formula	symmetry	theory	result
C12H20CoN10O6	P-1, #2	r2SCAN+rVV10	shortest O–H distance 0.98 angstrom; shortest C–H distance 1.08 angstrom; nearest-neighbour N–N distance 1.31 angstrom; shortest C–N distance 1.34 angstrom; nearest-neighbour C–C distance 1.38 angstrom; shortest Co–O distance 2.06 angstrom
Cs3Rb2NaAs2	P3m1	r2SCAN+rVV10	Na-site Vzz -1.35 ×10²¹ V/m²; EFG asymmetry (Na) 0.00; magnitude of the Na quadrupole coupling constant 3.39 MHz; highest pure quadrupole resonance frequency of sodium 1.69 MHz
SrGeOSe2	P2_12_12_1, #19	r2SCAN + SOC	valence-band spin splitting 3 meV; valence-band linear Rashba/Dresselhaus spin-splitting coefficient 0.08 eV Å; spin-splitting energy ΔE (CB) 0.00 meV
C7H9Cl3GaN	P-1, #2	r2SCAN+rVV10	shortest H–C distance 1.08 angstrom; shortest N–C distance 1.34 angstrom; nearest-neighbour C–C distance 1.39 angstrom; shortest N–Ga distance 1.96 angstrom; shortest Ga–Cl distance 2.16 angstrom
TiTcRhSn	F-43m, #216	r²SCAN	opaque-surface solar absorptance α_sol 45 %; visible light transmission (VLT) through a 10 nm film 11 %; mean interband ε″ (800–2500 nm) 11
Hf2V3Si4	P21/c	r²SCAN	DOS(EF) 0.46 per eV per atom
SmNiGa4	Cmcm, #63	r²SCAN	absorption cross section per particle volume (C_abs/V) for a small sphere immersed in water, 400 to 700 nm 12 μm²/μm³; absorption cross section per particle volume (C_abs/V) for a small sphere immersed in water, 700 to 1350 nm 4.1 μm²/μm³
BeSnSb2	I-42d, #122	r2SCAN+rVV10	heat of formation -0.03 eV per atom
KNa2ScI6	R3	r2SCAN+rVV10	formation energy relative to the convex hull 40 meV atom⁻¹; cohesive energy 3.07 eV per atom; mass density 3.83 g/cc; formation energy E_f calculated with spin–orbit coupling (SOC) -1.446 eV per atom
Cs2LiCmCl6	Fm-3m, #225	r2SCAN+rVV10	density of states effective mass for electrons 21 m_e; Nc at 300 K 2.5e+21 cm⁻³; energy of the next same-spin conduction band above the lowest conduction band 0.14 eV; energy offset to the CBM of the other spin channel 1.01 eV; effective mass (holes) 2.7 m_e; hole density-of-states effective mass 8.4 m_e
CuGaTeSe	I2_12_12_1, #24	r2SCAN+rVV10	a-axis electron effective mass 0.087 m_e; electron effective mass me* along the c direction 0.088 m_e; electron effective mass me* along the b direction 0.098 m_e
YAg4Ga2	Cmmm, #65	r²SCAN	bulk modulus B 92 GPa